Calculated properties

At the r2SCAN with semicore states level, an In atom (bonded to 6 O at 2.12 to 2.24 Å) in amorphous InGaZnO4 with a low mass density of 5.53 g cm⁻³ (melt-quench model no. 3, without defects) (remark: such values missed their lab check, which had only other elements; a learned potential made the glass) shows a C_Q (e²qQ/h) of ¹¹⁵In of -121 MHz.